First-principles data

With ωB97M-V//ωB97X-D3(BJ), we obtain for the gas-phase dissociative ionization e⁻ + BMe2(dmae) → BMe2 + dmae⁺ (rearranged) + 2 e⁻ (dmae: 2-dimethylaminoethoxo) (remark: not checked against measurements) a thermodynamic threshold energy at 0 K of 10.66 eV.

With rev-vdW-DF2, we obtain for the band of the C-C stretch of CH bonded to two C and Co (the lower in wavenumber of 2 such; one mode per cell) at the reacting site after the step CoCp(CO)2 → Co(C5H5)(CO)* + CO* on bare Mo(110) (1.1 nm² cell) (remark: the product may have lower forms) an average length of the stretching bonds of 1.433 Å.

With r2SCAN, we obtain for B substituting for Si at the coincidence interface of tetragonal WSi2(110) with Ti-terminated TiN(111) (substituting on the most open Si site, one solute atom per 0.71 nm², matched at 4:9 surface cells, rotated by 0.2°, TiN strained by 1.2% and 0.4%) (remark: not checked against measurements; an idealized interface, with no sites tried inside the TiN) a solute binding energy relative to a substitutional site in bulk WSi₂, negative if bound of -0.04 eV.

Calculations on Sn on Al's site in GaAlSb2 (space group P-4m2) (an ordered alloy) with r²SCAN+rVV10 with HSE06 band edges (remark: this method missed its lab check) yield a q_max (stable charge states) of 1 e and a lowest stable defect charge state of 0.00 e.

Calculations on hexagonal cobalt metal (space group P6₃/mmc, No. 194) (in biaxial tension in (10-10), equal strains in the plane, free along its normal) with PBEsol (remark: past the first instability in PBEsol) yield a minimum phonon frequency over q-points commensurate with a small supercell at a biaxial strain of 8% (excluding acoustic modes at Γ, imaginary given as negative) of -2.34 THz and a minimum phonon frequency over q-points commensurate with a small supercell at a biaxial strain of 10% (excluding acoustic modes at Γ, imaginary given as negative) of -3.80 THz.

With RPBE//r²SCAN+rVV10, we obtain for the reaction H2(g) + CH3* → H* + CH4(g) (exchange with a surface group; the molecule's H atom bonds to the surface group's C atom, and the rest of the molecule stays on the surface) at a surface In atom on otherwise unpassivated InN(112̄0) surface (a neighbouring N bears H, 1.40 nm² cell) (remark: not checked against measurements) an E_ads of the unreacted molecule (negative = bound) of 0.09 eV, an overall reaction energy, from separated reactants to separated products of -0.13 eV, an energy change from separated reactants to products still adsorbed on the surface of 0.01 eV and an energy needed to release the adsorbed product into the gas phase of -0.13 eV.

With r²SCAN with half a core hole, we obtain for an O atom (neighbours Ga at 1.84 Å (which has 4 O), Ga at 1.90 Å (5 O), Ga at 2.05 Å (5 O)) in amorphous Ga-Zn oxide (Ga:Zn = 5:1) (defect-free, quenched sample 8, 1 eV broadening, energy scale calibrated to ZnO's measured peak) (remark: not checked against measurements; a learned potential made the glass) an absolute height of the 1st of 4 peaks in the oxygen K-edge absorption spectrum of 1.13 Mb, an O K-edge XAS intensity at the top of peak 2 of 4 (as a cross section) of 1.14 Mb, a σ_abs at the 3rd of 4 O K-edge peaks of 0.80 Mb and an O K-edge XAS intensity at the top of peak 4 of 4 (as a cross section) of 0.42 Mb.

With r2SCAN, we obtain for interstitial Co in amorphous Ge₂As₃Se₅ (charge +3, mean over cells' lowest sites) (remark: this method missed its lab check; a learned potential made the glass; the guest binds to a flaw of the glass in some cells; charge or spin leaves the guest in some cells) a shortest Co–X distance (X = any atom) of 2.34 Å.

Calculations on cleavage through a sheet of Si on N sites in the (10-10) plane of TaN (space group P-6m2) (WC-type structure, 2.95 Si per nm² or 1 per 4 primitive cells of the plane, neutral cell, cut between atomic planes 1.70 Å apart, with N outermost on one side and Ta on the other, with Si in the crystal before cleaving) with r2SCAN (remark: r2SCAN probably overstates the clean faces' magnetism) yield a Bader charge on Si of -0.60 e, a shortest Si-Ta interatomic distance of 2.344 Å and a sheet-normal dilatation of 0.20 Å.

Calculations on Cu at the coincidence interface of Mo(110) with Si-terminated 3C-SiC(111) (one solute atom per 0.84 nm², matched at 6:5 surface cells, rotated by 19.5°, SiC strained by 2.3% and 0.2%) with PBEsol (remark: the same calculation in r2SCAN missed its lab check; an idealized interface, with no sites tried inside the SiC; includes a transfer of charge that parted faces wouldn't have) yield a Rice-Wang change in cleavage work per impurity atom (negative when embrittling), impurity left on the SiC side of the cleaved interface of -0.45 eV.

Calculations on the transition state of the gas-phase insertion NbF5 + GeH2 → Nb(GeH2F)F4 (singlet path, step 2 of 2) with ωB97X-D3(BJ) yield a r(Nb–F) of the scissile bond of 2.96 Å, a Mayer bond order of the Nb–F bond broken in the reaction of 0.09, a Nb–Ge distance (bond formed in the reaction) of 2.62 Å, a Mayer bond order for the niobium–germanium bond established in the course of the reaction of 0.94, a Ge–F distance (bond formed in the reaction) of 1.78 Å and a Mayer bond order for the germanium–fluorine bond established in the course of the reaction of 0.83.

With r²SCAN ΔSCF, we obtain for a Zn atom (with a share of the trapped electrons; neighbours O at 1.86 and 2.01 Å; H at 2.00 Å; nearest metal In at 2.57 Å; 2.0 Å from the defect) at an O vacancy holding one H (charge -1; as H on metal; the missing O was bonded to 1 In and 3 Zn; nearest metals Zn at 1.7 Å, Zn at 1.9 Å, Zn at 2.0 Å, In at 2.4 Å and Zn at 3.6 Å) in a-In–Ga–Zn–O with cation ratio In:Ga:Zn = 1:1:4 (remark: not checked against measurements; a learned potential made the glass; it may ionize in a larger cell; metals trap two of the electrons, and in HSE06 such forms are almost never as stable as charge +1; includes a lasting rearrangement of the glass; without the cell's charged background, about 0.2 eV higher per unit of positive charge) a Zn 2p core-level binding energy shift relative to the Zn average in the defect-free film of 0.19 eV.

With r2SCAN, we obtain for the cobalt-containing Σ = 3 (112)[11̄0] symmetrical tilt boundary in face-centred cubic Rh (substituting for Rh, 1.41 solute atoms per nm²) a d_min(Co-Rh) of 2.54 Å, a cobalt solute charge by Bader partitioning of 0.46 e, a normal expansion relative to the clean grain boundary of -0.03 Å and a Co dopant magnetic moment of 2.16 Bohr magnetons.

Calculations on P on N's site next to interstitial Ga in wurtzite GaN (space group P63mc) (net spin 0 μB at charge +3 and 1 μB at charge +2, in a metastable form at charge +2) with HISS + one-dimensional multiphonon theory with HSE06 coupling (remark: one charge is never the lowest (negative U); from an extrapolated curve; depends on where the coupling is taken; such values missed their lab check badly, and real capture can be far faster) yield a direct non-radiative multiphonon capture cross-section for electrons at room temperature, defect initially in charge state +3 of 3.7e-14 cm².

Calculations on an In atom (bonded to 6 O; 2.52 Å from the defect) at interstitial H (charge +1; as a hydroxyl; nearest metals Zn at 2.4 Å, Zn at 2.5 Å, In at 2.5 Å, Ga at 2.7 Å and In at 2.7 Å) in a-In–Ga–Zn–O with cation ratio In:Ga:Zn = 2:1:3 with HSE06 on r²SCAN geometries (remark: such values missed their lab check, which had only other elements; a learned potential made the glass; includes a lasting rearrangement of the glass) yield a ¹¹⁵In quadrupole coupling C_Q (eQV_zz/h) of 79 MHz.

Calculations on a lone Nb ad-atom on Ag(111) with transition-state theory on r²SCAN+rVV10 (remark: this method missed its lab check on barriers; only a scale, as the barrier is under 3 kT) yield a hop frequency per pathway in the easiest direction at 25 °C of 6.7e+11 s⁻¹, a hop frequency per pathway in the easiest direction at 100 °C of 7.7e+11 s⁻¹, a hop frequency per pathway in the easiest direction at 250 °C of 9.2e+11 s⁻¹ and a hop frequency per pathway in the easiest direction at 400 °C of 1e+12 s⁻¹.